Simulation summary

According to DFT-r2SCAN, a (0001)-oriented surface of KZr2O2N (P-3m1) has an E_vac − EF of 2.7 eV.

At the DFT-HSE06 level, Cd2TaNbO7 (Imma) shows a calculated minimum vertical gap between the valence and conduction bands of 4.04 eV.